DFT results

Sc at the Σ13 (431)[1̄11] symmetric tilt grain boundary in bcc Mo, solute coverage of one atom per 1.01 nm² by RPBE (remark: only its sign in r2SCAN was checked against measurements) => ΔW_sep per solute atom (Rice-Wang), solute at the most stable site of either fracture surface, negative for embrittlement -0.47 eV